Calculated properties

rev-vdW-DF2 run on S_Ir in IrAl(110) (Al/Ir-terminated, site depth 2.3 Å), S relaxes off the site (remark: this method missed its lab check on pure metals; metastable, as the impurity lies over 1 eV lower away from the site) finished: reaction energy for substituting S for Ir, consuming H₂S(g) and releasing H₂(g) and Ir(s) = 2.47 eV, energy of the impurity at this site relative to the same kind of site 4.4 Å deep (negative means more stable here) = -1.05 eV
r2SCAN+rVV10 on rescaled rev-vdW-DF2 geometries run on single Sn-for-Ni substitution (site depth 3.8 Å) in Ni-terminated δ-Ni₂Si(100), axes b < a < c, Sn relaxes off the site (remark: the same calculation in rev-vdW-DF2 missed its lab check on pure metals; the clean slab may be magnetic; a host atom moved far off its site) finished: substitution energy (Sn taken from solid α-Sn, Ni returned to ferromagnetic solid Ni) = 2.60 eV
rev-vdW-DF2 run on Mo_Si defect 2.1 Å beneath the Sc-terminated (010) surface of ScSi, axes c < a < b, Mo relaxes off the site (remark: this method missed its lab check on pure metals; a host atom moved far off its site) finished: formation energy of substitutional Mo on the Si site (referenced to the elemental solids) = 2.71 eV, energy of the impurity at this site relative to the same kind of site 5.4 Å deep (negative means more stable here) = -0.51 eV
r2SCAN+rVV10 on rescaled rev-vdW-DF2 geometries run on Al/Rh-terminated RhAl(110) with one Rh atom 2.3 Å below the surface replaced by Cl (remark: the same calculation in rev-vdW-DF2 missed its lab check on pure metals; metastable, as the impurity lies over 1 eV lower away from the site) finished: substitution energy of Cl for Rh (Cl referenced to gas-phase HCl minus ½ H₂, Rh to solid Rh) = 4.90 eV, energy of the impurity at this site relative to the same kind of site 4.3 Å deep (negative means more stable here) = -1.07 eV